Q: What does HISS give for interstitial hydrogen in amorphous indium gallium zinc oxide (In:Ga:Zn = 2:1:1) (171-atom supercell, sample 3) (remark: a learned potential made the glass; the activation energy is too high, to judge by measurements; the highest saddle's energy is only estimated)?
A: The effective long-range hopping barrier with the deepest site as energy zero, charge +1 is 1.76 eV.